Simulation summary

ordered Mg0.25Cd0.75Te (P-43m, No. 215), bismuth replacing tellurium, on 1 of 16 sublattice sites
functional: PBEsol
remark: doubtful: the moment doesn't fit the electron count, so bands are partly filled on this k-mesh
total magnetization of the cell: 0.538 μ_B
maximum site-projected spin moment: 0.095 μ_B

BaSr2Te3 (C2/c, No. 15)
functional: LDA
reciprocal of the direction-averaged inverse hole effective mass: 0.343 mₑ

HZn2BO4 (P21), Cu substituting for Zn (site 2 of 2), 1 in 8
functional: r2SCAN
total magnetization of the cell: 1 μ_B
maximum site-projected spin moment: 0.698 μ_B

Cu2CdSnS3Se (Cm, No. 8)
functional: LDA
theoretical widest gap in the density of states around EF: 0.308 eV
theoretical E_gap (HOMO-LUMO): 0.032 eV

manganese aluminum (Pmma, No. 51), (100)-oriented surface, 21.3 Å thin film
functional: vdW-DF-cx
magnetic moment: 1.15 μB per atom

FeCo3Ge (Cmcm), (001) surface, 5.9 Å film
functional: r2SCAN
avg. NN distance rNN: 2.402 Å
distance between the top and bottom atomic planes of the slab: 4.296 Å
minimum atomic pair distance r_min: 2.346 Å

Mg2Zn3S2Te3 (R3m, No. 160)
functional: PBEsol
conduction-band effective mass: 0.17 mₑ

SnGa2O4 (Ama2, No. 40)
functional: AK13
theoretical widest gap in the density of states around EF: 4.303 eV
theoretical E_gap (HOMO-LUMO): 4.303 eV

Li2AgAsS4 (I-42m, No. 121)
functional: MACE-MPA-0+D3(BJ) (machine-learned potential)
bulk elastic modulus: 37 GPa

Sr2Rh4Sn3Sb (P-4m2), neutral Sn vacancy (4-fold site), 30-atom cell, from the pure elements
functional: r2SCAN
E_form: 1.76 eV

ZrPd7As2 (I4/mmm), (100) surface, 6.1 Å film
functional: HSE06
theoretical bandgap energy: 0.00 eV

silicon monotelluride (Cmc21, No. 36), 2D sheet, number of layers: 2
functional: optPBE-vdW
E_vac − E_VBM: 4.67 eV

fcc cobalt, (110)-oriented surface, 11.0 Å thin film
functional: LDA
work function φ: 4.78 eV
lab value: Co (fcc, Fm-3m): work function = 5 eV

Sc8As3SeS4 (R-3m, No. 166), tin replacing arsenic, on 1 of 6 sublattice sites
functional: r2SCAN
substitutional energy: 2.48 eV

modified-fluorite ruthenium dioxide, selenium replacing ruthenium, with 25% selenium
functional: mBEEF
DOS near EF (about ±0.4 eV): 0.551 states/eV per atom

NbVS5 (P21/m), sheet, 2 layers
functional: r2SCAN+D3(BJ)
avg. NN distance rNN: 2.294 Å
thickness between the outermost atoms: 15.27 Å
mean interlayer spacing ⟨d⟩: 8.000 Å

strontium orthosilicate (Fddd, No. 70), (010)-oriented surface, 12.7 Å thin film
functional: LDA
E_vac − E_CBM: 2.80 eV

RbO8 (C2/m, No. 12), (100)-oriented surface, 14.0 Å thin film
functional: HSE06
theoretical bandgap energy: 0.00 eV

VMoC (Pca21, No. 29), boron replacing carbon, on 1 of 8 sublattice sites
functional: PBEsol
substitutional energy: 0.55 eV

Zr6FeGa2 (P-62m, No. 189), lead replacing gallium, on 1 of 6 sublattice sites
functional: r2SCAN+SOC
DOS near EF (about ±0.4 eV): 0.995 states/eV per atom

Sr3Ti2SnO9 (P-3m1, No. 164), neutral strontium vacancy (site 1 of 2), supercell of 30 atoms
functional: PBEsol
avg. 1NN radial relaxation around the defect (+ outward, − inward): 0.049 Å
largest displacement of a host atom: 0.104 Å

TaNb2N3 (Imm2), neutral N vacancy (site 2 of 4), 24-atom cell
functional: HSE06
DOS near EF (about ±0.4 eV): 0.210 states/eV per atom

CdC4N2H4Cl2 (C2/m, No. 12), (100)-oriented surface, 17.3 Å thin film
functional: r2SCAN
E_vac − E_CBM: 4.01 eV

MnFeS3 (P21/m), (010) surface, 11.3 Å film
functional: HSE06
DOS near EF (about ±0.2 eV): 0.181 states/eV per atom
spin polarisation near the Fermi level: 99.12 %
maximum site-projected spin moment: 3.471 μ_B